Ag(100)/ZnGa2Te4(100) junction by r2SCAN+rVV10 (remark: this method failed a lab check: work of separation) -> work of separation 0.817 J/m²
Pd16S7(110)/Cu(110) junction by r2SCAN+rVV10 -> work of separation 3.17 J/m², shortest distance across 2.20 Å, contact potential 0.370 eV
Na(110) on HfO2(001) (baddeleyite structure) by r2SCAN+rVV10 (remark: this method failed a lab check: a work of adhesion's change between two substrates) -> work of separation 0.900 J/m², work of adhesion (at most twice the metal's surface energy) 0.526 J/m², contact angle 0 degrees
RbDyO2(0001)/6H SiC(0001)B junction by r2SCAN+rVV10 -> work of separation 0.574 J/m², shortest distance across 3.11 Å, interface dipole -2.98 eV
Pm-3n V3Ge(100) on P-3m1 Nd2O3(0001), fit 2 by r2SCAN+rVV10 (remark: this method failed a lab check: work of separation) -> work of separation 2.01 J/m²
Al(111)/BiF3(100) junction by r2SCAN+rVV10 (remark: this method failed a lab check: work of separation) -> work of separation 1.15 J/m²
Ca(100)/Y2SiO5(11-1) junction by r2SCAN+rVV10 (remark: this method failed a lab check: work of separation) -> work of separation 1.13 J/m²
InP(100)/NdScO3(101) junction, lattice match 2 by r2SCAN+rVV10 -> work of separation 1.38 J/m², shortest distance across 2.18 Å, interface dipole 1.65 eV